Calculations on Ga4SeS3 (space group No. 8) with PBE+D3(BJ) yield a lowest ω_opt(Γ) (< 0 if imaginary) of 65.19 cm⁻¹.
With r²SCAN, we obtain for a neutral Co-on-Ir antisite in IrCo3 (space group P-6m2) (36-atom cell, Co-rich) (remark: doubtful: it includes the strain energy of another functional's geometry) a formation energy E_f of -0.25 eV.